DFT results

amorphous InGaZnO4 with a low mass density of 5.53 g cm⁻³, O atom (bonded to 1 In, 1 Ga and 1 Zn; 2.96 Å from the defect) at interstitial H (charge -1; as H on metal; nearest metals Zn at 1.6 Å, Ga at 2.0 Å, Zn at 3.0 Å, Zn at 3.1 Å and In at 3.2 Å)
functional: HSE06 on r2SCAN geometries
remark: such values missed their lab check; a learned potential made the glass; usually not the lowest form at this charge
C_Q (e²qQ/h) of ¹⁷O: 5.20 MHz

gaseous Ru(PF3)4, name: tetrakis(trifluorophosphine)ruthenium
functional: r2SCAN-D4//ωB97X-D3(BJ)
remark: not checked against measurements
vertical IP: 8.36 eV
adiabatic ionization potential: 7.50 eV
vertical first electron affinity: 1.87 eV
EA (adiabatic): 2.96 eV
vertical photodetachment energy of the anion: 3.84 eV

α-cristobalite SiO2(101) surface with a single-silanol density of 4.9 nm⁻², reaction O-AlEt2* + NH3 → O-AlEt(NH2)* + C2H6 (co-reactant's ligand exchange; following O-H* + AlEt3 → O-AlEt2* + C2H6; the grafted Al is bonded to one O and one OH of the surface), surface cell area 1.63 nm²
functional: r2SCAN+rVV10
Al-N bond length of the newly formed bond in the product: 1.79 Å
H-O bond length of the newly formed bond in the product: 0.99 Å

monoclinic HfO2 (space group P21/c), W on Hf's site, charge -1, spin 3/2, about C1 symmetry, nucleus: Hf with 7 O at 2.02 to 2.26 Å, 3.35 Å from the atom with the most spin
functional: HSE06
remark: hardly checked against measurements for such a metal; the isotropic part lacks core polarization
¹⁷⁷Hf isotropic hyperfine parameter a_iso: 5.44 MHz
dipolar ¹⁷⁷Hf hyperfine coupling constant T (A∥ = a_iso + 2T): -0.22 MHz

the reaction SiC* → C* + Si* on Ni-terminated δ-Ni2Si(100) (axes b < a < c)
functional: optB88-vdW//rev-vdW-DF2
remark: not checked against measurements; the surface itself rearranges
ΔrE for separately adsorbed species: -0.01 eV

diamond cubic Si (space group Fd-3m), interstitial N, in its lowest form at each charge
functional: r2SCAN
relaxation volume of the defect with charge +1, electron chemical potential at the VBM: 6.2 Å³
trace of the relaxation volume tensor for q = +1, EF at the CBM: 3.4 Å³
lower bound over defect orientations of the formation energy change per unit tensile biaxial strain in the (001) plane, charge +1, Fermi level at VBM: -133 meV/%
largest (most positive) strain derivative of the formation energy among defect orientations, (001) biaxial tension, charge state +1, Fermi level at the valence band maximum: 122 meV/%
rate of change of the formation energy with uniaxial-stress tensile strain along [110], q = +1, Fermi energy at the valence band edge, lowest value over orientations: -62 meV/%
upper limit over orientations of the formation energy vs. tensile strain slope, uniaxial stress along [110], charge +1, Fermi energy at the valence band edge: 133 meV/%

Ru(0001) + 15.9 Br/nm² (adsorbed on the bare surface), removal of one surface atom as RuBr2(g), surface unit cell of 0.76 nm²
functional: rev-vdW-DF2//r2SCAN+rVV10
remark: not checked against measurements; a rebuilt layer, which a real surface needn't reach; an upper bound
energy of removal at the most favourable site found, using surface ligands where any are needed: 2.92 eV

β-phase Si3N4 (0001) surface with areal densities of 6.0 NH2/nm² and 6.0 NH/nm², band of the rock of NH2 bonded to Si (3 modes per cell) at the reacting site before the step N-H* + Hf(OMe)4 → N-Hf(OMe)3* + MeOH, 1.5 nm² supercell
functional: PBEsol
remark: such values missed their lab check in r2SCAN+rVV10; less sure, as it couples to atoms that were held
intensity-weighted mean harmonic frequency: 891 cm⁻¹

gas-phase reaction BMe2(NEtMe) → BMe(NEtMe) + Me
functional: a collision-limit estimate on r2SCAN-D4//PBE0-D3(BJ)
remark: not checked against measurements
upper bound on log10(k∞/s⁻¹) at 200 °C: -24.2
upper bound on log10(k∞/s⁻¹) at 300 °C: -16.7
upper bound on log10(k∞/s⁻¹) at 400 °C: -11.4

Sn at the symmetric Σ7 [-111] tilt grain boundary on the (321) plane in bcc Mo, solute concentration at the boundary of 1 atom/0.93 nm²
functional: RPBE
remark: only its sign in r2SCAN was checked against measurements
solute-induced change in the work of separation per solute atom in the Rice-Wang model, solute staying where cleavage leaves it (negative = embrittling): -1.17 eV

decomposition of surface-bound RuH2(PF3)3 to RuH2(PF3)2* and PF3* on Ru/Si-terminated CsCl-type RuSi (110)
functional: RPBE//rev-vdW-DF2
forward activation barrier from the adsorbed reactant: 0.96 eV

Zr (space group P63/mmc), vacancy-assisted ruthenium migration, substitutional on the Zr site, paired with V_Zr
functional: RPBE on r2SCAN geometries
remark: the same calculation in r2SCAN missed its lab check on differences between solutes
diffusion activation energy at the equilibrium vacancy concentration: 2.62 eV
extrinsic diffusion activation energy (fixed vacancy concentration): 0.57 eV

W(110) clean surface, reaction SiH2Cl2 → SiH2Cl* + Cl* (dissociative adsorption), surface cell area 1.13 nm²
functional: r2SCAN+rVV10
Bader charge on the reacting Si atom in the transition state: 1.46 e
Bader charge on the reacting Cl atom in the transition state: -0.63 e

a free-standing (011) film of 8 cation layers cut from polar orthorhombic (Pca21) Hf0.5Zr0.5O2, polar axis c, Hf and Zr in alternate planes, at +3% biaxial strain, bare, faces named by its polarization as cut
functional: r2SCAN+rVV10
remark: not checked against measurements; the film left that phase as it relaxed, and what it became depends on the search
mean cation q_Bader (cation layer 7 from the +P face): 2.63 e
mean cation q_Bader (cation layer 8 from the +P face): 2.61 e

gas-phase dissociative ionization e⁻ + BCl(OiPr) → B(OiPr) + Cl⁺ + 2 e⁻
functional: CCSD(T)//ωB97X-D3(BJ)
remark: not checked against measurements
thermodynamic energy threshold E_thr at 0 K: 15.95 eV

C2H5 adsorbed on the N-terminated (10-11) surface of ε-TaN
functional: rev-vdW-DF2
remark: this method missed its lab check
E_f (vs. CH4(g), H2(g)): 0.11 eV